First-principles data

formula; symmetry; case; theory; remark; result
β-Ga2O3(010) (clean surface); -; etch step PF3(g) → F (on 2 Ga) + PF2 (on 1 Ga and 1 O), with the surface's Ga-O parted (PF3 breaking its P-F bond), 1.37 nm² surface cell; r2SCAN+rVV10; "the saddle covers only a later part of the step; the surface is metastable, as it has a lower form; charges from the smooth valence density"; "Bader charge of the reacting Ga atom at the transition state 1.92 e; Bader charge of the reacting O atom at the transition state -1.38 e; Bader charge of the reacting P atom at the transition state 2.49 e; Bader charge of the reacting F atom at the transition state -0.74 e"
NH2/NH-terminated β-Si3N4(0001) (6.0 NH2 nm⁻², 6.0 NH nm⁻²); -; reaction N-H* + V(NMe2)4 → N-V(NMe2)3* + HNMe2 (first ligand exchange), 1.50 nm² surface cell; ωB97M-V//r2SCAN+rVV10; "r2SCAN+rVV10 missed its lab check on barriers; includes a rearrangement after desorption"; overall barrier (largest rise from any state to a later one, desorption included) 1.53 eV
Nb_5/W2N(001), tetragonal β-Mo2N prototype, unterminated; -; most stable 3D or vertical isomer; PBEsol; the surface is metastable, as it has a lower form; "shortest Nb-Nb distance within the cluster 2.51 Å; shortest distance to a surface N atom 2.04 Å; net Bader charge on the cluster 1.66 e; net Hirshfeld spin moment on the cluster 0.0 μB; adhesion energy against the free cluster frozen in this shape (positive if bound) 18.93 eV"
NH2NH* on NH-precovered Ru(10-15), 8.9 NH nm⁻²; -; surface cell area 1.35 nm²; optB88-vdW//rev-vdW-DF2; the same calculation in rev-vdW-DF2 missed its lab check on clean surfaces; "formation energy (against NH3(g) and H2(g)) 1.32 eV; change in adsorption energy from the clean surface (positive if weaker) 1.34 eV"
clean (111) surface of Ir; -; reaction CCTBA → CO* + C11H10Co2O5* (dissociative adsorption), 1.02 nm² surface cell; r2SCAN+rVV10; the saddle may be that of another motion; "Co-C distance at the transition state (a bond that the reaction breaks) 1.80 Å; lower bound on the transition state's imaginary frequency 89 cm-1"
rhenium (Re); P63/mmc; Fe substituting for Re at the I2 intrinsic stacking fault on (0001); r2SCAN; not checked against measurements; segregation energy (on the site nearest the fault plane, negative if bound) -0.125 eV
Si at the Σ11 (113)[1-10] symmetric tilt grain boundary in bcc W; -; one solute atom per 1.00 nm²; RPBE; only its sign in r2SCAN was checked against measurements; Rice-Wang change in the work of separation per solute atom (negative if embrittling) (solute at its most stable site on either fracture surface) -0.83 eV
wurtzite gallium nitride; -; P_N–V_Ga, spin-polarized, total moment 1 μB at charge state -2 and 0 μB at charge state -3; DD-r2SCAN + one-dimensional multiphonon theory with HSE06 coupling; "the same atoms are lower as another defect; such values missed their lab check badly, and real capture can be far faster"; direct multiphonon capture cross-section at 300 K (electron capture at charge -2) 1.4e-19 cm²
gaseous GaH2(OSiMe3); -; name: dihydrido(trimethylsiloxo)gallium; binary-encounter-Bethe (BEB) theory on G0W0 levels//ωB97X-D3(BJ); this method missed its lab check; peak total electron-impact ionization cross section 18.4 Å²
Zn monomer on Ag(100); -; -; r2SCAN+rVV10; -; energy change on exchange with a surface atom 0.162 eV
zincblende gallium phosphide; -; S_P–S_P, charge +1, spin 1/2, about C2v symmetry, nucleus: P with 4 Ga at 2.35 to 2.36 Å, 9.75 Å from the atom with the most spin, mean of 2 alike; HSE06; this charge is never the stable one; "net spin on the atom (in its Voronoi cell) 0.006 electrons; net s spin on the atom (in its PAW sphere) 0.001 electrons; net p spin on the atom (in its PAW sphere) 0.001 electrons"
amorphous In-Ga-Zn oxide (In:Ga:Zn = 3:1:1); -; "H atom (neighbours Ga at 1.58 Å (which has 3 O), In at 2.23 Å (4 O); nearest O at 2.29 and 2.47 Å) at an O vacancy with one H 3.0 Å away (charge 0; as H on metal; the missing O was bonded to 2 In, 1 Ga and 1 Zn; the metals nearest to the vacant site are In at 2.0 Å, In at 2.1 Å, In at 2.5 Å, Zn at 2.6 Å and Ga at 3.2 Å)"; HSE06 on r2SCAN geometries; "not checked against measurements; a learned potential made the glass; this form is never the stable one in HSE06"; "isotropic ¹H hyperfine coupling 42.5 MHz; principal ¹H hyperfine value (smallest in size) 40.6 MHz; principal ¹H hyperfine value (middle in size) 42.3 MHz; principal ¹H hyperfine value (largest in size) 44.8 MHz"
adsorbate-free Cu(110) surface; -; ordered monolayer of the carboxylic acid C9H18O2 (R-COOH → RCOO* + ½ H2, R = octyl); optB88-vdW on rev-vdW-DF2 geometries; this kind of calculation missed its lab check; packing density with the lowest energy per molecule (out of 3.72, 4.46 and 5.58) 4.46 molecules/nm²
hexagonal lanthana; -; Zr_La, charge 0, spin 1/2, about Cs symmetry, nucleus: La with 7 O at 2.37 to 2.95 Å, 3.57 Å from the atom with the most spin, mean of 2 alike; r2SCAN on HSE06 geometries; "hardly checked against measurements for such a metal; this charge is never the stable one; the isotropic part lacks core polarization"; "isotropic ¹³⁹La hyperfine coupling a -7.56 MHz; axial ¹³⁹La hyperfine coupling b (A∥ = a + 2b) 4.57 MHz"
clean Ge(100)-p(2×2) (buckled dimers) + 1.6 HBr/nm²; -; recoil ejection of Br from the surface, outermost Br atom with 1 Br-Ge bond to the surface, recoil along the outward surface normal, 1.28 nm² cell, 0 K; r2SCAN+rVV10 on r2SCAN geometries; the same calculation in r2SCAN missed its lab check on differences between elements' cohesive energies; frozen-atom removal energy (to take neutral Br far away with every atom frozen) 3.40 eV
Rh(Me-amd) adsorbed on Si-terminated MnP-type RhSi(011) (axes b < a < c) precovered with 15.2 Si per nm²; -; 1.58 nm² cell, Me-amd: N,N'-dimethylacetamidinate; r2SCAN+rVV10//rev-vdW-DF2; the same calculation in rev-vdW-DF2 missed its lab check on clean surfaces; "formation energy (against Rh(s), CH4(g), NH3(g) and H2(g)) 2.15 eV; change in adsorption energy from the clean surface (positive if weaker) -1.30 eV"
near-interface O vacancy in SiO2/Ge(001); -; 0.5 Å into the amorphous SiO2 from interface 1, total charge 0, reaction: Si-Ge + H2 → Si-H + H-Ge; r2SCAN+rVV10; "one path at one site in one model; an end point may not be fully relaxed; may include a change elsewhere in the stack; more than one step, with one saddle converged; the path dips below its start; the reactants have a lower arrangement; not checked against measurements"; forward barrier 0.95 eV
equiatomic iron-cobalt (CoFe); Pm-3m; under uniaxial tension along [110], all other stress components relaxed; PBEsol; "not checked against measurements; approximate; only a few wavevectors were tested"; "true stress at the first instability (an elastic one) 30.1 GPa; engineering tensile strain at the first instability 13.4 %"
Ti–O bond scission in Ti(OH)F2-OTi(OH)3, a molecular model of TiO2, via acidic hydrolysis with H3O⁺ in water; -; microsolvated by 3 additional H2O, c(etchant) = 1 mol/L, bond hydrolysis; ωB97M-V/SMD//B3LYP-D4; "this method missed its lab check; includes the metal's uptake of water; the metal may hold too few waters; forms with a further bridge, which can be much lower, were left out"; "electronic energy of the reactant complex relative to the separated reactants -122.1 kJ/mol; electronic energy of the transition state relative to the separated reactants (Ti-O breaks) -60.9 kJ/mol; electronic energy of the product complex relative to the separated reactants -77.9 kJ/mol"
4H-SiC; P63mc; vanadium (V, which isn't a vacancy) on Si's site next to a vacancy of C, 4H polytype, charge -2, spin 1/2, on the hexagonal site of C and the quasi-cubic site of Si, about Cs symmetry, nucleus: Si with 4 C at 1.84 to 1.92 Å, 3.26 Å from the atom with the most spin, mean of 2 alike; PBEsol on HSE06 geometries; the isotropic part lacks core polarization; "isotropic ²⁹Si hyperfine coupling a -22.4 MHz; axial ²⁹Si hyperfine coupling b (A∥ = a + 2b) -0.78 MHz"
an Al vacancy near the interface of Al2O3 on Al0.25Ga0.75N(0001); -; 0.8 Å into the Al0.25Ga0.75N from interface 1, the Ga face, (0001), of Al0.25Ga0.75N against Al2O3, at a site bonded to 3 N + 1 O; HSE06; one site in one model; "net spin moment (charge state -1) 2 μB; shortest distance across the vacancy, O-N (charge state -1) 3.25 Å; largest Hirshfeld spin of one atom, on N (charge state -1) 0.76 μB"
OH-terminated amorphous InGaZnO4 (6.9 OH nm⁻²); -; "N atom (in C6H16N2Zr; bonded to 2 C and Zr; one of 2 alike) of the adsorbed product of the step O-H* + O-Zr(NEtMe)3* → (O)2Zr(NEtMe)2* + HNEtMe (earlier: Zr(NEtMe)4 binds at O-H and loses NEtMe as HNEtMe), 0.86 nm⁻² coverage"; HSE06 ΔSCF on r2SCAN+rVV10 geometries; "its lab check passed, but had no case like this; one small patch, and a learned potential made the glass; the surface is metastable, as it has a lower form; the product may have lower forms"; core-level N 1s binding energy (from the vacuum level of the adsorbate-free surface, calibrated to one measured line) 402.28 eV
bare α-quartz SiO2(0001), closed by siloxane bridges; -; reaction H2 → H* + H* (dissociative adsorption), 1.44 nm² cell; r2SCAN+rVV10; "another bond may react more easily; may be largely strain"; change in the cell's outward dipole (with the products adsorbed, from the surface before the step) 0.08 e Å
bare cubic TaN(100), distorted; -; C atom (bonded to 3 H and C) of intact adsorbed Pt(MeCp)Me3, coverage 0.65 per nm²; RPBE ΔSCF on r2SCAN+rVV10 geometries; "not checked against measurements; the thin slab distorts; the surface is metastable, as it has a lower form; partly dissociated, with a bond stretched by over 18%; the slab is probably too thin, so it may be 0.4 eV off; the hole is probably overscreened in this small cell"; core-level C 1s binding-energy shift (relative to C bonded to 3 H and C in gaseous Pt(MeCp)Me3, after adding the adsorbate-free surface's work function) -1.75 eV
GeO2 (amorphous); -; reaction Ge-O + HBr → Ge-Br + H-O of one molecule with one Ge-O bond, one representative site, d(Ge–O) = 1.75 Å, ∠Ge–O–Ge = 135°, attacked Ge bound to 4 O, leaving O to 2 Ge; r2SCAN+rVV10; "barely checked against measurements; a learned potential made the glass; other bonds change too; probably about 0.2 eV too low, to judge by coupled cluster on molecules; the highest of 2 saddles; the attacked bond doesn't fully break"; "transition-state energy (relative to the free gas and the empty glass) 0.54 eV; activation barrier (from the molecule's lowest state beside the bond) 1.01 eV"
zincblende SiGe; -; P_Si–V_Si, alloy with ordered site occupancy, spin-only moment 0 μ_B at charge state +1, 1 μ_B at charge state 0; HISS; "the same atoms are lower as another defect; the spin is unsure; a lower electronic state was found; the carrier changes its orbital on the way; such barriers missed their lab check, and real ones can be far lower"; "Marcus capture barrier (electron capture at charge +1) 1.20 eV; Marcus capture barrier (hole capture at charge 0) 0.00 eV"
gaseous NiF; -; name: nickel monofluoride; binary-encounter-Bethe (BEB) theory on G0W0 levels//ωB97X-D3(BJ); not checked against measurements; "electron-impact ionization rate coefficient (Maxwellian electrons, kT = 2 eV) 2e-16 m³/s; electron-impact ionization rate coefficient (Maxwellian electrons, kT = 3 eV) 1.4e-15 m³/s; electron-impact ionization rate coefficient (Maxwellian electrons, kT = 5 eV) 8.2e-15 m³/s; electron-impact ionization rate coefficient (Maxwellian electrons, kT = 10 eV) 3.9e-14 m³/s"
rhombohedral perovskite LAO; -; Zr_La; HSE06; this method missed its lab check on levels; emission width at 300 K (hole capture at charge 0) 0.69 eV
wurtzite zinc oxide; P63mc; diffusion of the Sc_Zn-V_Zn complex, path: the lowest for long-range travel within one plane, charge -1; PBEsol; "a rival form or path lies close; not checked against measurements"; "lowest principal value of the saddle's elastic dipole less the ground state's orientation average (positive if it expands the crystal) -1.6 eV; middle principal value of the saddle's elastic dipole less the ground state's orientation average (positive if it expands the crystal) 1.2 eV; highest principal value of the saddle's elastic dipole less the ground state's orientation average (positive if it expands the crystal) 5.7 eV"
rutile titanium dioxide; -; Hg_Ti, spin-polarized, total moment 1 μB at charge state -1 and 0 μB at charge state -2; HSE06; "one charge is never the lowest (negative U); depends on the cell's size"; "mass-weighted displacement ΔQ between the charge states (-1/-2) 2.82 amu^½ Å; largest displacement of an atom between the charge states (-1/-2) 0.16 Å"
Ta–O bond cleavage in TaO(OH)2-OTaO(OH)2 (a cluster model of Ta2O5) by aqueous NH2OH attacking through its O atom; -; with 3 extra explicit water molecules and 1 M etchant, route where the new group first attaches to the metal; B3LYP-D4/C-PCM; "this method missed its lab check; the metal has fewer neighbors than in many solids, so may react far more easily than its film; the metal may hold too few waters; ωB97M-V's barriers on metals are below measured ones; forms with a further bridge, which can be much lower, were left out"; Gibbs energy rise at 25 °C (between the two points that set ωB97M-V's barrier) 58.1 kJ/mol
adsorbed H atom on δ-phase Ni2Si(100) (setting b < a < c) with Ni termination and a precoverage of 2.9 CH2CHCH2 per nm²; -; surface cell area 1.05 nm²; optB88-vdW//rev-vdW-DF2; the same calculation in rev-vdW-DF2 missed its lab check on clean surfaces; "formation energy (against H2(g)) -0.24 eV; change in adsorption energy from the clean surface (positive if weaker) -0.02 eV"